Compound, Symmetry, System, Method, Remark, Isotropic ²⁹Si hyperfine coupling a [MHz], Axial ²⁹Si hyperfine coupling b (A∥ = a + 2b) [MHz]
4H-SiC, -, "Ni interstitial defect (Ni_{i}), 4H polytype, charge +2, spin 1, about C3v symmetry, nucleus: Si with 4 C at 1.85 to 1.94 Å and 1 Ni at 2.56 Å, 2.56 Å from the atom with the most spin, mean of 3 alike", r2SCAN on HSE06 geometries, the isotropic part lacks core polarization, -3.75, -0.94
β-Si3N4, -, "N-on-Si antisite (N_{Si}), charge +2, spin 1/2, about Cs symmetry, nucleus: Si with 4 N at 1.72 to 1.73 Å, 1.72 Å from the atom with the most spin, the lower in isotropic coupling's size of 2 such", DD-PBE0 on HSE06 geometries, the isotropic part lacks core polarization, 30.4, 0.70
diamond cubic Si, Fd-3m, "Sn on Si's site next to interstitial C, charge +1, spin 1/2, about Cs symmetry, nucleus: Si with 4 Si at 2.33 to 2.36 Å, 3.2 Å from the atom with the most spin, mean of 2 alike", PBEsol on HSE06 geometries, "sensitive to the k-mesh; rough, as it's sensitive to the k-mesh; the isotropic part lacks core polarization", -11.4, -3.21